According to PBEsol, CrTiSiN (R3m, No. 160) (biaxial ε_∥ = +1%, (0001) plane) has a density of states within about 0.2 eV of the Fermi energy of 0.916 states/eV per atom, a ⟨v_F⟩ of 2.174 10⁵ m/s, a DOS spin polarization near E_F of 1.94 %, a highest spin magnetic moment among all atomic sites of 0.530 μ_B, a strain energy per atom of 1.477 meV/atom and a mean in-plane stress σ_∥ (positive = tensile) of 2.546 GPa.

According to PBEsol, Al4TeSeO2 (Fmm2, No. 42) has a crystallographic density D_x of 3.213 g/cc, an average nearest-neighbor distance of 2.159 Å, an a-axis length of 5.510 Å, a b lattice parameter of 10.45 Å, a cell parameter along the c axis of 12.44 Å and an average distance from the O site to its 2 nearest neighbors of 1.807 Å.